Computed values

According to r2SCAN meta-GGA, Pd2InSe3 (space group P-3m1) has an electron occupation of the 4d subshell per palladium atom of 8.9, an occupied Pd 4d band centre relative to E_F of -3.80 eV, an electron occupation of the 5s subshell per indium atom of 1.5, an occupied In 5s band centre relative to E_F of -4.82 eV, an electron occupation of the 5p subshell per indium atom of 1.4 and an electron occupation of the 4p subshell per selenium atom of 4.3.
According to r2SCAN shifted to the HSE06 gap, tetragonal Sm4Na5Si4O16F (space group No. 82) has a refractive index n (λ → ∞) of 1.70, a high-frequency dielectric constant of 2.91, a refractive index n (λ = 589 nm) of 1.72, a long-wavelength birefringence of 0.009, a Δn(589 nm) of 0.009 and an Abbe number of 59.
According to r2SCAN meta-GGA, orthorhombic CoHf (space group No. 71) has a theoretical SOC-corrected band gap of 0.00 eV.
According to r2SCAN meta-GGA, monoclinic Ga3Pd2Ca2 (space group No. 12) has a width of the hyperbolic region of 0.00 eV and an avg. Im ε_inter for λ from 800 to 2500 nm of 33.
At the r2SCAN meta-GGA level, cubic Au5Y (space group No. 216) shows a colour parameter L* of 80, a CIE a* of -2, a CIELAB b* of -3 and a CIELAB chroma C* of 4.
At the HSE06 hybrid DFT level, KPrGeS4 (space group P21) (remark: 4f levels left out) shows a theoretical minimum vertical gap between the valence and conduction bands of 3.46 eV.
According to r2SCAN meta-GGA, tetragonal Al4GaCu3Sr2 (space group No. 115) has a magnitude of the Ga quadrupole coupling constant of 18.4 MHz and a highest ν_NQR(Ga) of 9.22 MHz.
According to r2SCAN meta-GGA, hexagonal LaHTe (space group No. 187) has an ab-plane hole mass of 0.45 m_0 and a m*_h,∥c of 3.2 m_0.
At the r2SCAN+rVV10 level, Cs3NaU2S6 (space group C2/m) shows a U 6d PDOS at E_F (states/eV/U atom) of 0.056, a U 5f PDOS at E_F (states/eV/U atom) of 0.76 and a S 3p PDOS at E_F (states/eV/S atom) of 0.030.
At the r2SCAN meta-GGA level, hexagonal Ni6BP2 (space group No. 189) shows a volume of 10.0 Å3/atom.
According to r2SCAN shifted to the HSE06 gap, trigonal FrK2ScP2O8 (space group No. 164) has a direct absorption edge (α = 1 μm⁻¹) of 6.37 eV, a theoretical absorption threshold measured from the band-gap energy of 0.21 eV, a direct absorption edge (α = 10 μm⁻¹) of 6.68 eV, a direct contribution to the absorption coefficient at 589 nm of 0.00 per μm and a limiting efficiency of a 0.5-micrometre-thick solar cell based on the direct absorption spectrum of 0.0 %.
At the r2SCAN meta-GGA level, LaCu5Zn7 (space group Imm2) shows an electron occupation of the 3d subshell per zinc atom of 10 and an occupied Zn 3d band centre relative to E_F of -7.52 eV.
At the r2SCAN meta-GGA level, rhombohedral Ce2PH4 (space group No. 166) shows an enthalpy of formation of -0.86 eV/atom.
According to r2SCAN meta-GGA, orthorhombic Zn2Mg10La (space group No. 69) has an intensity reflection coefficient at 450 nm of 75 %, an intensity reflection coefficient at 550 nm of 76 %, an intensity reflection coefficient at 633 nm of 77 % and an intensity reflection coefficient at 650 nm of 77 %.
According to HSE06 hybrid DFT, rhombohedral CaAl3B4O12 (space group No. 155) has a theoretical bandgap of 0.28 eV.
At the r2SCAN+rVV10 level, monoclinic PdTe5 (space group No. 10) shows a ħω_p of 5.06 eV, a root-mean-square Fermi velocity of 8.59 ×10⁵ m/s, a ρ·λ of 17.5 ×10⁻¹⁶ Ω m², a ħω_p,min of 2.23 eV, a highest plasma frequency ω_p in any direction of 6.13 eV and a ρ × λ (best axis) of 12.0 ×10⁻¹⁶ Ω m².
According to r2SCAN meta-GGA, orthorhombic BiRh5Mg6 (space group No. 71) has an intensity reflection coefficient at 450 nm of 53 %, an intensity reflection coefficient at 550 nm of 63 %, an intensity reflection coefficient at 633 nm of 67 % and an intensity reflection coefficient at 650 nm of 67 %.
According to r2SCAN meta-GGA, BiGaZrO5 (space group C2/c) has an average volume of bismuth atoms by Bader partitioning of 18.6 Å^3, an average volume of gallium atoms by Bader partitioning of 8.8 Å^3, an average volume of zirconium atoms by Bader partitioning of 10.0 Å^3 and an average volume of oxygen atoms by Bader partitioning of 14.5 Å^3.
According to r2SCAN+U shifted to the HSE06 gap, ZnNiSnO(PO4)2 (space group Pnma) has a refractive index n (λ → ∞) of 1.70, a high-frequency dielectric constant of 2.90, a refractive index n (λ = 589 nm) of 1.72, a long-wavelength birefringence of 0.043, a Δn(589 nm) of 0.046 and an Abbe number of 54.
At the r2SCAN meta-GGA level, tetragonal Ir2FeCr (space group No. 123) shows an intensity reflection coefficient at 450 nm of 62 %, an intensity reflection coefficient at 550 nm of 66 %, an intensity reflection coefficient at 633 nm of 67 % and an intensity reflection coefficient at 650 nm of 66 %.
According to r2SCAN meta-GGA, tetragonal CuRh4Ca2As3 (space group No. 115) has an intensity reflection coefficient at 450 nm of 53 %, an intensity reflection coefficient at 550 nm of 50 %, an intensity reflection coefficient at 633 nm of 53 % and an intensity reflection coefficient at 650 nm of 54 %.
According to r2SCAN+U, tetragonal VEuSrO2Br2 (space group No. 107) has an electron occupation of the 2p subshell per oxygen atom of 5.1, an occupied O 2p band center relative to the valence band maximum of -4.91 eV, an electron occupation of the 4p subshell per bromine atom of 5.5 and an occupied Br 4p band center relative to the valence band maximum of -5.90 eV.
According to r2SCAN shifted to the HSE06 gap, monoclinic Ba2Nb6O21Te2 (space group No. 12) has a direct absorption edge (α = 1 μm⁻¹) of 4.09 eV, a theoretical absorption threshold measured from the band-gap energy of 0.40 eV, a direct absorption edge (α = 10 μm⁻¹) of 4.49 eV, a direct contribution to the absorption coefficient at 589 nm of 0.00 per μm and a limiting efficiency of a 0.5-micrometre-thick solar cell based on the direct absorption spectrum of 0.0 %.
At the r2SCAN+rVV10 level, monoclinic SrK2I2Br2 (space group No. 12) shows an E(VB) − E(VB−1) of 0.15 eV.